Simulation summary

HSE03 predicts that a (110) slab of TiRhAs (about 8 Å thick (on the ordered crystal's own axes)) has an ionization potential of 4.29 eV. r²SCAN gives a neutral Ta vacancy (13-fold site) in a sheet of Ta2Se (54-atom cell) a near-Fermi-level density of states (DOS, window half-width ≈ 0.4 eV) of 0.501 states/eV per atom. HSE06 predicts that ZrNbO4F [P2221] has a computed largest energy gap near the Fermi level of 4.708 eV and a computed energy gap between occupied and unoccupied states of 4.708 eV. WC gives the (010) surface of Na4TlI5 [Immm] (13.2 Å film) a computed minimum direct band gap of 3.549 eV. PET-OMat-S (machine-learned potential) predicts that a Bi atom occupying a Cu lattice site in stannite Cu2CdSiTe4 (1 in 8) has an energy of substitution of 1.98 eV. SOGGA gives Au6Ag5Cu [Immm, #71] a near-Fermi-level density of states (DOS, window half-width ≈ 0.4 eV) of 0.278 states/eV per atom. r²SCAN gives the (10-10) surface of VGaO3 [P63/mmc] (5.5 Å film) a net magnetization of 0.40 μB per atom. DD-RSH-CAM predicts that a Ce atom occupying a W lattice site in tetragonal BaWO4 (1 in 4) has a computed largest energy gap near the Fermi level of 3.554 eV, a M_tot per cell of 2 μB and a largest atomic spin magnetic moment of 0.471 μB. r²SCAN predicts that a Cd atom occupying an In lattice site in BaCu3InS4 [Ama2, #40] (1 in 4) has a lattice parameter a of 10.48 Å, a b lattice parameter of 10.79 Å, a unit cell dimension c of 6.704 Å, an average distance from the impurity site to the 4 nearest atoms of 2.554 Å and a relative change in mean atomic volume of -0.154 %. HISS predicts that a (1 1 0) slab of Ir2ZnGa [P4/mmm, #123] (12.7 Å film) (remark: doubtful) has a near-Fermi-level density of states (DOS, window half-width ≈ 0.2 eV) of 0.283 states/eV per atom. r2SCAN+D3(BJ) predicts that a neutral Hg vacancy (site 3 of 3) in CdHg5S6 [P1] (24-atom cell) has an avg. 1NN radial relaxation around the defect (+ outward, − inward) of 0.608 Å and a max. displacement of host atoms of 0.678 Å. r²SCAN gives a neutral O vacancy in RbH4VO2F4 [C2/c, #15] (24-atom cell, from the pure elements) a ΔEf of 3.93 eV. r²SCAN predicts that an Y atom occupying a Ca lattice site in CaLaAuCu [F-43m, #216] (1 in 8) has an energy of substitution of -0.14 eV. HSE06 gives a Si atom occupying an In lattice site (4-fold site) in TlSe-type InTe (25% Si) a computed energy gap between occupied and unoccupied states of 0.000 eV. r²SCAN predicts that a (1 1 0) slab of FePdNi4 [C2/m, #12] (9.6 Å film) has a work function φ of 4.46 eV. HISS predicts that a neutral Hf-on-Ti antisite in HfTi2Si2 [P4/mbm, #127] (30-atom cell) has a near-Fermi-level density of states (DOS, window half-width ≈ 0.4 eV) of 0.493 states/eV per atom. LAK gives a neutral Yb vacancy in cubic Laves phase YbFe2 [Fd-3m, #227] (24-atom cell, Yb-rich) (remark: doubtful: it includes the strain energy of another functional's geometry) a ΔEf of 0.94 eV. r²SCAN predicts that a (1 1 0) slab of Sc5Pt4Ga [P4/mmm, #123] (9.3 Å film) has a computed bandgap energy of 0.00 eV. r²SCAN gives a (1 0 0) slab of SrAu2ZnSn [I-4m2, #119] (6.6 Å film) an E_surf of 0.81 J m-2. HSE06 gives CaAg2S2 [P-3m1, #164] a computed largest energy gap near the Fermi level of 1.843 eV and a computed energy gap between occupied and unoccupied states of 1.843 eV. r2SCAN+SOC predicts that Sn substituting for Ga (site 1 of 3) in Ga3Al5N7As [Cm] (1 in 6) has a near-Fermi-level density of states (DOS, window half-width ≈ 0.4 eV) of 0.078 states/eV per atom. HSE06 gives a (0 0 1) slab of InSn [Pmmn, #59] (6.7 Å film) a near-Fermi-level density of states (DOS, window half-width ≈ 0.2 eV) of 0.323 states/eV per atom. HSE06 predicts that a (1 1 0) slab of Ir4Zn5 [I4/mmm, #139] (16.9 Å film) has a near-Fermi-level density of states (DOS, window half-width ≈ 0.2 eV) of 0.485 states/eV per atom. HSE06 gives a N atom occupying an As lattice site (next to 2 B) in In2GaBAs4 [Pmm2, #25] (1 in 16) a computed largest energy gap near the Fermi level of 0.610 eV.